DFT results

Task: estimate the r²SCAN+D4 result for 3R-niobium disulfide.
Answer: E_exf 17.9 meV/Å^2 and exfoliation energy excluding the vdW contribution 5.1 meV/Å^2

Task: estimate the r²SCAN+rVV10 result for Ta4Se9 (R3m, no. 160).
Answer: E_exf 17.0 meV/Å^2